{"formula": "RhGa", "sg": "Pm-3m", "case": "in the unit cell of CoGa", "xc": "HISS", "electronic DOS in a window of about ±0.2 eV centered on the Fermi energy [states/eV per atom]": 0.171, "Fermi-surface average of vF [10⁵ m/s]": 8.649}
{"formula": "YRuIrSi2", "sg": "I-4m2", "xc": "SCAN+rVV10", "electronic DOS in a window of about ±0.2 eV centered on the Fermi energy [states/eV per atom]": 0.302}
{"formula": "Sn7Ge", "sg": "I-42m", "xc": "DFT-LDA", "ΔHf [eV atom⁻¹]": 0.10}
{"formula": "LaFeF6", "sg": "Fm-3m", "case": "under biaxial strain of +1.6% in the (110) plane, other dimensions fixed", "xc": "HSE", "calculated bandgap [eV]": 5.21}
{"formula": "BeCd2Zn2Te5", "sg": "Imm2", "xc": "PET-MAD-S 1.6 (machine-learned potential)", "ΔHf [eV atom⁻¹]": -0.54}
{"formula": "CsBiS2", "sg": "R3m", "xc": "PBEsol+D3(BJ)", "ΔHf [eV atom⁻¹]": -0.95}
{"formula": "VTiCN", "sg": "R-3m", "xc": "GGA-PBEsol", "electronic DOS in a window of about ±0.2 eV centered on the Fermi energy [states/eV per atom]": 0.442, "Hill shear modulus [GPa]": 205.8, "Hill-averaged Young's modulus [GPa]": 504.7, "elastic stiffness c11 [GPa]": 587.9, "elastic stiffness c12 [GPa]": 161.3, "elastic stiffness c13 [GPa]": 174.8}
{"formula": "YPdP", "sg": "P63/mmc", "case": "+3% biaxial strain in the (0001) plane", "xc": "WC", "remark": "doubtful: the average over energy may be far from the value at the Fermi level itself, and can even change the other way", "electronic DOS in a window of about ±0.2 eV centered on the Fermi energy [states/eV per atom]": 0.368}
{"formula": "BaCaGa", "sg": "P4/nmm", "xc": "GGA-PBEsol", "calculated bandgap [eV]": 0.00}
{"formula": "CuSnSbTe", "sg": "R3m", "xc": "HSE", "lowest optical phonon frequency at Γ (imaginary shown as negative) [1/cm]": 36.12}
{"formula": "Sc3InAlN5", "sg": "Imm2", "xc": "r²SCAN", "ΔHf [eV atom⁻¹]": -1.49}
{"formula": "CdGeN2", "sg": "I-42d", "xc": "r²SCANh", "calculated bandgap [eV]": 1.91}
{"formula": "Pt2Cu3", "sg": "R-3m", "case": "+1.2% equibiaxial strain in (0001)", "xc": "vdW-DF-C09", "calculated bandgap [eV]": 0.00}
{"formula": "KHSe", "sg": "R3m", "xc": "PET-OMAD-S (machine-learned potential)", "ΔHf [eV atom⁻¹]": -0.69, "observed": "KHSe (R-3m): formation enthalpy -35.9 kcal/mol (298 K)"}
{"formula": "Ta2Nb2As5P3", "sg": "P1", "xc": "GGA-PBEsol", "calculated bandgap [eV]": 0.00}
{"formula": "RbIrSe2", "sg": "R-3m", "xc": "RS-DDH", "calculated bandgap [eV]": 1.68}